Simulation summary

## GaN(10-10), with one F on each top Ga and one H on each top N, surface F atom (bonded to Si of the adsorbate; accepting an H bond from N; 0.7 Å above the adsorbate-free surface's top heavy atom) beside reacted SiMe3Cl (split into C3H9FSi (with F from the slab, with no bond to the surface) and Cl (on Ga)), coverage 1.01 per nm²
r²SCAN on r²SCAN+rVV10 geometries results
remark: other products may be lower
ground-state partial charge on F from Bader analysis: -0.87 e
Bader charge of F with the core hole (hole charge included): -0.05 e

## TiN(111) with a complete NH monolayer at the would-be N positions, F atom (bonded to Ti of the surface) of adsorbed atomic F, adsorbate coverage of 1.08 per nm²
r²SCAN on r²SCAN+rVV10 geometries results
remark: an idealized termination; a bond of the surface opens; the hole is probably overscreened in this small cell
Bader charge of F with the core hole (hole charge included): 0.01 e
Bader electrons gained by the adsorbate upon core-hole creation (overestimates the charge transfer): 0.31

## amorphous SiO2 between TiN(001) electrodes with 1.7 more O per nm², added F atom (bonded to 1 Si at 1.65 Å and 1 Ti at 2.21 Å with an angle of 128°; 2.0 Å into the amorphous SiO2 from the electrode's outer plane) at F on O's site (2.0 Å into the amorphous SiO2 from the electrode's outer plane) in a stack
r2SCAN results
remark: one small model of the interface
Bader partial charge q of fluorine (ground state): -0.89 e
change in the atom's electron count on creating its core hole, for bands within about 1 eV of the Fermi level: 0.00

## bixbyite yttrium oxide, Ca–F complex (Ca<sub>Y</sub>–F<sub>O</sub>), charge 0, on the Y site with 6 O at 2.28 Å, atom: F with 3 Y at 2.33 to 2.46 Å, 1 Ca at 2.43 Å and 4 O at 2.86 to 2.99 Å, part of the defect
r2SCAN results
ground-state q<sub>Bader</sub>(F): -0.86 e

## bare (001) surface of monoclinic HfO<sub>2</sub>, F atom (in C5HF6O2; bonded to C; F-C 1.35 Å; one of 3 alike) of reacted hexafluoroacetylacetone (enol) (split into C5HF6O2 (on Hf and O) and H (on O)), adsorbate coverage of 0.95 per nm²
r²SCAN on r²SCAN+rVV10 geometries results
remark: the surface is metastable, as it has a lower form; other products may be lower
ground-state partial charge on F from Bader analysis: -0.66 e
Bader charge of F with the core hole (hole charge included): 0.07 e
Bader electrons gained by the adsorbate upon core-hole creation (overestimates the charge transfer): 0.15
range of initial-state F 1s core-level shifts among like atoms (max − min): 0.17 eV

## rock-salt magnesium oxide, F–Li complex (F<sub>O</sub>–Li<sub>Mg</sub>), charge 0, atom: F with 5 Mg at 2.12 to 2.19 Å and 1 Li at 2.34 Å, part of the defect
r2SCAN results
ground-state q<sub>Bader</sub>(F): -0.93 e

## hydroxylated bixbyite In2O3(111), with 3.4 bridging OH per nm², F atom (in F5W; bonded to W, and to In of the surface; one of 2 alike) of the adsorbed product of the step O-H* + WF6 → O-WF5* + HF, coverage 0.56 per nm²
r²SCAN on r²SCAN+rVV10 geometries results
remark: the product may have lower forms
ground-state partial charge on F from Bader analysis: -0.68 e
Bader charge of F with the core hole (hole charge included): 0.00 e
Bader electrons gained by the adsorbate upon core-hole creation (overestimates the charge transfer): 0.21

## bare hexagonal La2O3(0001), F atom (bonded to 3 La of the surface; F-surface La 2.38 to 2.55 Å) of reacted NF3 (split into NO (with O from the slab, on La and O) and 3 × F (on La)), coverage 0.83 per nm²
r²SCAN on r²SCAN+rVV10 geometries results
remark: other products may be lower; a little less sure, as it converged slowly
Bader charge of F with the core hole (hole charge included): -0.04 e
Bader electrons gained by the adsorbate upon core-hole creation (overestimates the charge transfer): 0.20

## Rh (rhodium) [#225], off-center F_Rh defect, 108-atom host supercell
r2SCAN results
F Bader charge: -0.68 e
d<sub>min</sub>(F-Rh): 2.31 angstrom
F off-site displacement: 0.52 angstrom
coordination number of F: 3
defect relaxation volume: -1.0 Å^3
lowest principal component of the defect's elastic dipole: -3.1 eV

## α-cristobalite SiO<sub>2</sub>(101) with 4.9 Q³ silanols/nm², F atom (in a molecule with no bond to the surface; bonded to Br; accepting 2 H bonds from O; one of 2 alike) of intact adsorbed BrF3, adsorbate coverage of 0.61 per nm²
r²SCAN on r²SCAN+rVV10 geometries results
ground-state partial charge on F from Bader analysis: -0.63 e
Bader charge of F with the core hole (hole charge included): 0.01 e
Bader electrons gained by the adsorbate upon core-hole creation (overestimates the charge transfer): 0.16
range of initial-state F 1s core-level shifts among like atoms (max − min): 0.49 eV